Computed values

Fe1 Mn3 Si4 (space group R3), dilute Pb impurity; r²SCAN; dissolution energy of lead: 3.60 eV; enthalpy of solution of Pb at saturation: 3.60 eV; lattice volume change per dissolved lead atom: 14.7 Å³
C3 N4 Zr8 (space group C2/m), dilute Pb impurity; r²SCAN; dissolution energy of lead: 5.40 eV; enthalpy of solution of Pb at saturation: 5.94 eV; lattice volume change per dissolved lead atom: 7.7 Å³